First-principles data

Formula, Case, Functional, Remark, Relative enthalpy at 298 K (vs. separated reactants) [kJ mol⁻¹]
reactant complex of the gas-phase ligand exchange Ru(Me-amd)2(CO)2 + BCl3 → Ru(Me-amd)Cl(CO)2 + BCl2N(C(CH3)(NCH3))(CH3), "singlet; Me-amd: N,N'-dimethylacetamidinate", PBE0-D3(BJ)//ωB97X-D3(BJ), not checked against measurements, -114.3
the reactant complex of the gas-phase ligand exchange TaH2I3 + AlH3 → TaH3I2 + AlH2I, singlet, r2SCAN-D4//ωB97X-D3(BJ), not checked against measurements, -137.0
reactant complex (RC) for the ligand-exchange reaction ReF6 + AlH3 → ReHF5 + AlH2F in the gas phase, spin doublet, r2SCAN-D4//ωB97X-D3(BJ), not checked against measurements; strong spin-orbit coupling is left out, -33.8
intermediate of the gas-phase reaction Ru(EtCp)(dmpd) + Si(NH2)4 → Ru(EtCp)(NH2) + Si(NH2)3(CH(C(CH2)(CH3))2), "singlet, with both the old and the new bonds; second reactant: a molecular model of an amino group; surface modeled: silicon nitride; dmpd: 2,4-dimethylpentadienyl", r2SCAN-D4//ωB97X-D3(BJ), not checked against measurements, 107.4
reactant complex of the gas-phase protolysis Al(CH3CH(CH3)O)(CH3O)(CH3) + CH3OH → Al(CH3CH(CH3)O)(CH3O)2 + CH4, spin multiplicity 1, r2SCAN-D4//ωB97X-D3(BJ), not checked against measurements, -93.3
the reactant complex of the gas-phase protolysis VCl4 + HN(CH3)2 → V(N(CH3)2)Cl3 + HCl, doublet, ωB97M-V//ωB97X-D3(BJ), not checked against measurements, -86.1
the reactant complex of the gas-phase protolysis Ti(CH3)Cl3 + CH3OH → Ti(CH3O)Cl3 + CH4, singlet, PBE0-D3(BJ)//ωB97X-D3(BJ), not checked against measurements, -40.8
reactant complex of the gas-phase protolysis MoHCp2F + HF → MoCp2F2 + H2, spin multiplicity 1, PW6B95-D3(BJ)//ωB97X-D3(BJ), not checked against measurements, -63.9
reactant complex (RC) for the ligand-exchange reaction MoHCl3 + AlH3 → MoH2Cl2 + AlH2Cl in the gas phase, on the triplet surface, ωB97M-V//ωB97X-D3(BJ), not checked against measurements, -86.4
complex of Sn(CH3)3Cl with Al(CH3)2Cl formed when Sn(CH3)2Cl2 and Al(CH3)3 exchange ligands in the gas phase, spin multiplicity 1, r2SCAN-D4//ωB97X-D3(BJ), not checked against measurements, -127.0
product complex in the Ta(CH3O)4(HCHO) + H2O abstraction channel of the gas-phase Ta(CH3O)5 + OH reaction, spin doublet, ωB97M-V//ωB97X-D3(BJ), not checked against measurements, -152.2
HfF4·(CH3)3CNH2 adduct preceding gas-phase protolysis to Hf((CH3)3CNH)F3 and HF, spin multiplicity 1, r2SCAN-D4//ωB97X-D3(BJ), not checked against measurements, -109.4
complex formed between MoCl4 and GeH3 prior to the gas-phase abstraction yielding MoCl3 and GeH3Cl, quartet state, PW6B95-D3(BJ)//ωB97X-D3(BJ), not checked against measurements, -53.4
intermediate of the gas-phase silylation Ti(N(CH3)2)4 + SiH2Cl2 → Ti(N(CH3)2)3(SiHCl2) + HN(CH3)2, "2S + 1 = 1, sole reacting bonds: old Ti-N, new H-N", r2SCAN-D4//ωB97X-D3(BJ), not checked against measurements, 64.7
the reactant complex of the gas-phase protolysis Ir(Me-amd)(CO)2 + HCOOH → Ir(HCOO)(CO)2 + HMe-amd, "singlet; HMe-amd: N,N'-dimethylacetamidine, Me-amd: N,N'-dimethylacetamidinate", ωB97M-V//ωB97X-D3(BJ), not checked against measurements, -40.3
reactant complex of the gas-phase addition Mo((CH3)3CN)2Cl2 + NH3 → Mo((CH3)3CNH)((CH3)3CN)(NH2)Cl2, spin multiplicity 1, PW6B95-D3(BJ)//ωB97X-D3(BJ), not checked against measurements, -62.9
complex between the products Si(NHNH2)(OCH3)3 and CH3OH of the gas-phase Si(OCH3)4 + N2H4 protolysis, spin multiplicity 1, r2SCAN-D4//ωB97X-D3(BJ), not checked against measurements, 18.8
the reactant complex of the gas-phase protolysis Pt(CH3)F(CO)2 + HF → PtF2(CO)2 + CH4, singlet, PW6B95-D3(BJ)//ωB97X-D3(BJ), not checked against measurements, -45.9
the reactant complex of the gas-phase reaction MoCp2 + SiF(OH)(OSiH3)2 → MoH(OSiF(OSiH3)2)Cp2, triplet; second reactant: a molecular model of a silanol beside a fluoride; surface modeled: silica, ωB97M-V//ωB97X-D3(BJ), not checked against measurements, -38.7
product complex of the gas-phase protolysis Rh(CH2CHCHCH2)Cp + HI → Rh(CH2CHCHCH2)I + CpH, spin multiplicity 1, r2SCAN-D4//ωB97X-D3(BJ), not checked against measurements, -56.5
the reactant complex of the gas-phase abstraction Ru(acac)3 + OH → Ru(CH3C(O)CHC(CH2)O)(acac)2 + H2O, triplet; acac: acetylacetonate, PBE0-D3(BJ)//ωB97X-D3(BJ), not checked against measurements, -46.0
the reactant complex of the gas-phase protolysis Al(CH3)3 + PH3 → Al(CH3)2(PH2) + CH4, singlet, PW6B95-D3(BJ)//ωB97X-D3(BJ), not checked against measurements, -42.2
reactant complex of the gas-phase abstraction Cu(Me-amd) + O → Cu(CH3NC(CH2)NCH3) + OH, "triplet; Me-amd: N,N'-dimethylacetamidinate", PW6B95-D3(BJ)//ωB97X-D3(BJ), not checked against measurements, -255.6
the reactant complex of the gas-phase abstraction NbI5 + SiCl3 → NbI4 + SiCl3I, doublet, ωB97M-V//ωB97X-D3(BJ), not checked against measurements, -20.9
product complex of the gas-phase ligand exchange SiH3N(CH3)2 + In(CH3)3 → SiH2(CH3)(N(CH3)2) + InH(CH3)2, spin multiplicity 1, PBE0-D3(BJ)//ωB97X-D3(BJ), not checked against measurements, -92.3
the reactant complex of the gas-phase ligand exchange Mo(CH3)2F4 + Al(CH3)3 → Mo(CH3)3F3 + Al(CH3)2F, singlet, PBE0-D3(BJ)//ωB97X-D3(BJ), not checked against measurements, -56.6
"reactant-side complex (gas-phase insertion, Nb(CH3)3Cl2 + SiF2 → Nb(SiF2CH3)(CH3)2Cl2)", spin multiplicity 1, PW6B95-D3(BJ)//ωB97X-D3(BJ), not checked against measurements, -23.6
reactant complex of the gas-phase ligand exchange Rh(C2H4)2(acac) + AlCl3 → Rh(C2H4)2Cl + Al(acac)Cl2, singlet; acac: acetylacetonate, r2SCAN-D4//ωB97X-D3(BJ), not checked against measurements, -130.5
pre-reaction minimum on the gas-phase Sb(N(CH3)2)3 + O → Sb(CH3NCH2)(N(CH3)2)2 + OH abstraction pathway, on the triplet surface, PBE0-D3(BJ)//ωB97X-D3(BJ), not checked against measurements, -158.8
complex of Sn(C2H5)2Cl2 with Zn(C2H5)Cl formed when Sn(C2H5)Cl3 and Zn(C2H5)2 exchange ligands in the gas phase, spin multiplicity 1, ωB97M-V//ωB97X-D3(BJ), not checked against measurements, -132.7
product complex of the gas-phase ligand exchange Rh(Me-amd)(CO)2 + Al(CH3)3 → Rh(CH3)(CO)2 + Al(Me-amd)(CH3)2, "singlet; Me-amd: N,N'-dimethylacetamidinate", ωB97M-V//ωB97X-D3(BJ), not checked against measurements, -153.4
complex of Al(CH3)Cl2 with BCl2CH3 formed when Al(CH3)2Cl and BCl3 exchange ligands in the gas phase, spin multiplicity 1, ωB97M-V//ωB97X-D3(BJ), not checked against measurements, -138.1